DFT results

SrPbO2 (P21/m); r2SCAN + spin-orbit coupling; spin-orbit-induced spin splitting in the valence band: 0.00 meV; valence-band spin-splitting constant: 0.00 eV Å; magnitude of the conduction-band spin splitting: 0.00 meV; conduction-band spin-splitting coefficient α: 0.00 eV Å
Sr₂As₂O₇ (C2/m, No. 12); r2SCAN + spin-orbit coupling; spin-orbit-induced spin splitting in the valence band: 0.00 meV; valence-band spin-splitting constant: 0.00 eV Å; magnitude of the conduction-band spin splitting: 0.00 meV; conduction-band spin-splitting coefficient α: 0.00 eV Å